Calculated properties

formula	space group	method	remark	conduction-band effective mass [m₀]
monoclinic Cu2CdSiTe3Se	Cm, no. 8	AK13	-	0.29
monoclinic Ca2Ti2SnO8	C2/m, no. 12	DFT (LDA)	doubtful	2.08
tetragonal AgBS2	I-42d, no. 122	DFT-r2SCAN	-	0.37
hexagonal CsAgS	P6_3/mmc, no. 194	DFT-r2SCAN	-	0.15
monoclinic Ba2SnS4	P2_1/m, no. 11	DFT-PBEsol	-	0.43
rhombohedral CdAl4As4Te	R3m, no. 160	LAK	-	0.37
tetragonal MgAg2SiSe4	I-4, no. 82	DFT (LDA)	-	0.12
tetragonal Ga7NAs6	I-4m2, no. 119	r2SCAN+SOC	-	0.05